ZrO₂:(In,Ta) in the polar Pca2₁ phase, on 6.25% and 6.25% of cation sites respectively, relaxed lattice parameters and positions (zero stress), one Zr₂₈In₂Ta₂O₆₄ SQS, no configurational averaging | HSE06 | direction-averaged clamped-strain static permittivity: 24.9 | static relative permittivity εr along the long axis a at constant strain: 20.9 | ε22^S (static): 27.2 | static dielectric constant parallel to the polarization axis c at constant strain: 26.7
(Y, Ta)-codoped t-ZrO₂ (P42/nmc) with dopants on 12.5% and 12.5% of cation sites, respectively, relaxed lattice parameters and positions (zero stress), one Zr₂₄Y₄Ta₄O₆₄ SQS, no configurational averaging | r²SCAN (remark: the same calculation in r2SCAN+rVV10 missed its lab check) | direction-averaged clamped-strain static permittivity: 38.7 | smallest principal static relative permittivity, strain-clamped: 23.2 | intermediate principal value of the clamped static dielectric tensor: 45.7 | greatest principal value of the static relative permittivity tensor at zero strain change: 47.3
tetragonal (P42/nmc) ZrO2 with Ta on 12.5% of the cation sites and compensating vacancies on 3.12% of the cation sites, stress-free, one quasi-random Zr27Ta4O64 cell | PBEsol (remark: the same calculation in r2SCAN+rVV10 missed its lab check; the tetragonal cell is distorted, and is tetragonal only on average; the atoms moved further after the cell was relaxed, which leaves some stress) | direction-averaged clamped-strain static permittivity: 39.2 | smallest principal static relative permittivity, strain-clamped: 23.6 | intermediate principal value of the clamped static dielectric tensor: 41.6 | greatest principal value of the static relative permittivity tensor at zero strain change: 52.3
t-Hf₀.₅Zr₀.₅O₂:Yb (P42/nmc) with 18.8% Yb on the cation sublattice and 4.69% charge-compensating V_O on the O sublattice, relaxed lattice parameters and positions (zero stress), one Hf₁₃Zr₁₃Yb₆O₆₁ SQS, no configurational averaging | PBEsol (remark: the same calculation in r2SCAN+rVV10 missed its lab check; the tetragonal cell is distorted, and is tetragonal only on average; nearer to cubic than to tetragonal) | direction-averaged clamped-strain static permittivity: 33.4 | smallest principal static relative permittivity, strain-clamped: 28.7 | intermediate principal value of the clamped static dielectric tensor: 31.4 | greatest principal value of the static relative permittivity tensor at zero strain change: 40.0
SrTiO₃ (perovskite, 4 f.u.) with 1 N-for-O and 1 F-for-O substitutions, 0 K clamped monodomain response, lowest-energy atomic arrangement found, zero-stress geometry in Pm, axes apc ≤ bpc ≤ cpc | r2SCAN+rVV10 with PBEsol's Born charges and ε∞ (remark: this method missed its lab check; functionals give different space groups; the cell is polar, so this may be a frozen ferroelectric's response; omits the quantum motion that keeps real SrTiO3 non-polar) | orientationally averaged static dielectric constant: 95.4 | static k-value in the a direction: 115 | static dielectric tensor component εbb: 113 | c-axis static dielectric constant: 58.3
t-HfO₂:Pb (P42/nmc) with 9.38% Pb on the cation sublattice and 4.69% charge-compensating V_O on the O sublattice, relaxed lattice parameters and positions (zero stress), one Hf₂₉Pb₃O₆₁ SQS, no configurational averaging | PBEsol (remark: the same calculation in r2SCAN+rVV10 missed its lab check; the tetragonal cell is distorted, and is tetragonal only on average) | direction-averaged clamped-strain static permittivity: 29.7 | smallest principal static relative permittivity, strain-clamped: 24.6 | intermediate principal value of the clamped static dielectric tensor: 29.2 | greatest principal value of the static relative permittivity tensor at zero strain change: 35.4
monoclinic (P21/c) Hf0.5Zr0.5O2 with Sc on 6.25% of the cation sites and compensating vacancies on 1.56% of the O sites, clamped to the polar phase's (001) plane at +3% biaxial strain, in its own lowest orientation, one quasi-random Hf15Zr15Sc2O63 cell | PBEsol (remark: not checked against measurements) | direction-averaged clamped-strain static permittivity: 19.6 | static permittivity normal to the film at fixed strain, with its long axis in the film's plane and its twofold axis in the film's plane: 21.4 | ⟨ε∞⟩: 5.07 | smallest principal static relative permittivity, strain-clamped: 17.0 | intermediate principal value of the clamped static dielectric tensor: 20.4 | greatest principal value of the static relative permittivity tensor at zero strain change: 21.4
t-HfO₂:Y (P42/nmc) with 6.25% Y on the cation sublattice and 1.56% charge-compensating V_O on the O sublattice, Hf₃₀Y₂O₆₃ SQS supercell, one configuration, matched to the polar phase's (001) plane at -2% biaxial strain, own lowest-energy orientation | PBEsol (remark: the same calculation in r2SCAN+rVV10 missed its lab check) | direction-averaged clamped-strain static permittivity: 40.9 | static permittivity normal to the film at fixed strain, with its fourfold axis in the film's plane: 50.6 | smallest principal static relative permittivity, strain-clamped: 21.4 | intermediate principal value of the clamped static dielectric tensor: 43.1 | greatest principal value of the static relative permittivity tensor at zero strain change: 58.3
monoclinic ZrO₂ of space group P21/c doped with La (6.25% of cation sites) and Ti (3.12% of cation sites), compensated by vacancies on 1.56% of O sites, relaxed lattice parameters and positions (zero stress), one Zr₂₉La₂TiO₆₃ SQS, no configurational averaging | PBEsol | direction-averaged clamped-strain static permittivity: 21.7 | smallest principal static relative permittivity, strain-clamped: 18.4 | intermediate principal value of the clamped static dielectric tensor: 22.2 | greatest principal value of the static relative permittivity tensor at zero strain change: 24.3
(Y, Ta)-codoped t-ZrO₂ (P42/nmc) with dopants on 6.25% and 6.25% of cation sites, respectively, Zr₂₈Y₂Ta₂O₆₄ SQS supercell, one configuration, matched to the polar phase's (001) plane at 0% biaxial strain, own lowest-energy orientation | r²SCAN (remark: the same calculation in r2SCAN+rVV10 missed its lab check) | direction-averaged clamped-strain static permittivity: 52.7 | static permittivity normal to the film at fixed strain, with its fourfold axis in the film's plane: 73.4 | smallest principal static relative permittivity, strain-clamped: 19.3 | intermediate principal value of the clamped static dielectric tensor: 64.8 | greatest principal value of the static relative permittivity tensor at zero strain change: 73.9
rutile TiO2 with 2 Y for Ti and 2 interstitial H in 8 formula units, lowest arrangement found, stress-free, space group Ima2, the ideal rutile cell's axes a ≤ b, single domain at 0 K and fixed strain | PBEsol (remark: the same calculation in r2SCAN+rVV10 missed its lab check; undoped rutile TiO2 comes out much too soft) | orientationally averaged static dielectric constant: 48.9 | static k-value in the a direction: 42.0 | static dielectric tensor component εbb: 42.0 | c-axis static dielectric constant: 62.6
Ruddlesden-Popper Sr3Ti2O7 with 4 Pb for Sr in 2 formula units, lowest arrangement found, stress-free, space group P-1, the ideal Ruddlesden-Popper cell's axes a ≤ b, single domain at 0 K and fixed strain | PBEsol (remark: the same calculation in r2SCAN+rVV10 missed its lab check; functionals give different space groups) | orientationally averaged static dielectric constant: 71.2 | static k-value in the a direction: 86.1 | static dielectric tensor component εbb: 28.6 | c-axis static dielectric constant: 99.0
Hf₀.₅Zr₀.₅O₂ in the tetragonal P42/nmc phase, Hf₁₆Zr₁₆O₆₄ SQS supercell, one configuration, matched to the polar phase's (111) plane at +1% biaxial strain, own lowest-energy orientation | PBEsol (remark: the same calculation in r2SCAN+rVV10 missed its lab check; functionals disagree widely) | direction-averaged clamped-strain static permittivity: 76.3 | static εzz at fixed strain, z along the film normal and the fourfold axis at about 55° to z: 47.2 | smallest principal static relative permittivity, strain-clamped: 18.5 | intermediate principal value of the clamped static dielectric tensor: 66.2 | greatest principal value of the static relative permittivity tensor at zero strain change: 144.1
Sn-doped SrTiO₃ perovskite (1 Sn replacing Ti per 8 f.u.), stress-free, space group R3, pseudocubic axes a ≤ b ≤ c, single domain at 0 K and fixed strain | r2SCAN+rVV10 with PBEsol's Born charges and ε∞ (remark: this method missed its lab check; the cell is polar, so this may be a frozen ferroelectric's response; omits the quantum motion that keeps real SrTiO3 non-polar) | orientationally averaged static dielectric constant: 153 | static k-value in the a direction: 153 | static dielectric tensor component εbb: 153 | c-axis static dielectric constant: 153
Hf₀.₅Zr₀.₅O₂:La,Ta (6.25 and 6.25 cat%, respectively) in the monoclinic P21/c phase, Hf₁₄Zr₁₄La₂Ta₂O₆₄ SQS supercell, one configuration, matched to the polar phase's (001) plane at -2% biaxial strain, own lowest-energy orientation | LDA (remark: not checked against measurements) | direction-averaged clamped-strain static permittivity: 18.9 | clamped static out-of-plane κ for the long axis along the film normal and the 2-fold axis in the film plane: 15.9 | ⟨ε∞⟩: 5.24 | smallest principal static relative permittivity, strain-clamped: 15.7 | intermediate principal value of the clamped static dielectric tensor: 19.7 | greatest principal value of the static relative permittivity tensor at zero strain change: 21.2
monoclinic ZrO₂ of space group P21/c doped with La (3.12% of cation sites) and Al (3.12% of cation sites), compensated by vacancies on 1.56% of O sites, relaxed lattice parameters and positions (zero stress), one Zr₃₀LaAlO₆₃ SQS, no configurational averaging | r2SCAN+rVV10 | direction-averaged clamped-strain static permittivity: 20.3 | smallest principal static relative permittivity, strain-clamped: 17.1 | intermediate principal value of the clamped static dielectric tensor: 21.6 | greatest principal value of the static relative permittivity tensor at zero strain change: 22.4